First-principles data

With RPBE, we obtain for Al-site Cl at the commensurate Al$_{3}$Sc(111)/TaN(0001) heterointerface, with TaN in the WC structure type and Ta-terminated (Γ = 1/0.87 atoms/nm², 1:4 interface supercell, twisted by 0°, TaN lattice strained -1.6% and -1.6%) (remark: the same calculation in r2SCAN missed its lab check; an idealized interface, with no sites tried inside the TaN; the conductor would break within itself first) a Rice-Wang change in the work of separation per solute atom (negative if embrittling) (solute on the Al3Sc fracture surface) of -2.73 eV.
Calculations on Mn at the Ru(0001)/TiN(111) coincidence interface with N-terminated TiN (Γ = 1/1.01 atoms/nm², 16:13 interface supercell, twisted by 13.9°, TiN lattice strained 0.3% and 0.3%) with RPBE (remark: the same calculation in r2SCAN missed its lab check; an idealized interface, with no sites tried inside the TiN) yield a Rice-Wang change in the work of separation per solute atom (negative if embrittling) (solute on the TiN fracture surface) of -0.14 eV.
With DFT-r2SCAN, we obtain for carbon interstitial at the coincident-site interface joining the tetragonal polymorph of MoSi$_{2}$(110) to the N-terminated TiN(111) face (Γ = 1/0.71 atoms/nm², 4:9 interface supercell, twisted by 0.1°, TiN lattice strained 0.9% and 0.6%) (remark: this method missed its lab check; an idealized interface, with no sites tried inside the TiN; the fracture surfaces are metastable) a Rice-Wang change in the work of separation per solute atom (negative if embrittling) (solute on the TiN fracture surface) of 0.21 eV and a change in the work of separation per area (solute on the TiN fracture surface) of 0.05 J/m².
With DFT-PBEsol, we obtain for Cu-for-Ru substitution at the CSL interface of RuAl(110) and 3C-SiC(111) (Si-terminated) (Γ = 1/1.64 atoms/nm², 13:20 interface supercell, twisted by 16.1°, SiC lattice strained 0.8% and -1.3%) (remark: the same calculation in r2SCAN missed its lab check; an idealized interface, with no sites tried inside the SiC) a Rice-Wang change in the work of separation per solute atom (negative if embrittling) (solute on the RuAl fracture surface) of -0.18 eV.
Calculations on W at the coincidence interface of Rh(111) with N-terminated TiN(111) (one solute atom per 1.00 nm², matched at 16:13 surface cells, rotated by 13.9°, TiN strained by -0.4% and -0.4%) with RPBE (remark: the same calculation in r2SCAN missed its lab check; an idealized interface, with no sites tried inside the TiN) yield a Rice-Wang change in the work of separation per solute atom (negative if embrittling) (solute on the Rh fracture surface) of 0.00 eV.
With DFT-PBEsol, we obtain for Zn impurity at the Σ9 (114)[1-10] symmetric tilt grain boundary in body-centered cubic Mo (solute concentration at the boundary of 1 atom/0.84 nm²) (remark: only its sign in r2SCAN was checked against measurements) a Rice-Wang change in the work of separation per solute atom (negative if embrittling) (solute at its most stable site on either fracture surface) of -1.12 eV.
Calculations on NiSi (MnP prototype), (011) twin boundary, F interstitial (solute concentration at the boundary of 1 atom/0.66 nm²) with DFT-r2SCAN (remark: not checked against measurements) yield a Rice-Wang change in the work of separation per solute atom (negative if embrittling) (solute at its most stable site on either fracture surface) of -4.79 eV, a change in the work of separation per area (solute at its most stable site on either fracture surface) of -1.16 J/m² and a free-surface segregation energy from an interstitial site in bulk NiSi (negative if bound) (solute at its most stable site on either fracture surface) of -5.34 eV.
Calculations on hcp-Ru STGB (11-22)[1-100] with Ti solute (solute concentration at the boundary of 1 atom/0.95 nm²) with RPBE (remark: only its sign in r2SCAN was checked against measurements) yield a Rice-Wang change in the work of separation per solute atom (negative if embrittling) (solute left where the cleavage finds it) of -0.11 eV.